| Formula | Space group | Functional | Result |
|---|---|---|---|
| monoclinic RbCrSnO4 | Pm, monoclinic | r2SCAN+U | Cr spin moment magnitude (with SOC) 2.49 μB |
| Ce2ReAl3 | P63/mmc | r2SCAN | Ce spin moment magnitude (with SOC) 0.62 μB |
| triclinic Gd2ZnPo2O6(SO4)2 | P-1, triclinic | r2SCAN | Gd spin moment magnitude (with SOC) 6.82 μB |
| Ba2MnPd3Sb4 | P-4m2 | r2SCAN+rVV10 | Mn spin moment magnitude (with SOC) 4.14 μB |
| hexagonal Ta2VB6 | P6/mmm, hexagonal | r2SCAN | V spin moment magnitude (with SOC) 1.09 μB; total spin magnetic moment with spin-orbit coupling 1.19 μB per formula unit |
| monoclinic FeAu2ScO6 | C2/c, monoclinic | r2SCAN+U | Fe spin moment magnitude (with SOC) 3.90 μB |
| tetragonal VPd9Au2 | P4/mmm, tetragonal | r2SCAN | V spin moment magnitude (with SOC) 1.43 μB |
| Hf8MnPd3 | P4/mmm | r2SCAN | Mn spin moment magnitude (with SOC) 3.81 μB |
| orthorhombic Mn2ZrWO8 | Cmmm, orthorhombic | r2SCAN+U | Mn spin moment magnitude (with SOC) 3.36 μB |
| HfVGa | I4/mmm | r2SCAN | V spin moment magnitude (with SOC) 1.50 μB |
| tetragonal TlAmMo2O8 | P4/nnc, tetragonal | r2SCAN | Am spin moment magnitude (with SOC) 5.33 μB; total spin magnetic moment with spin-orbit coupling 5.84 μB per formula unit |
| monoclinic CrSbS4 | C2/m, monoclinic | r2SCAN+rVV10 | Cr spin moment magnitude (with SOC) 2.68 μB |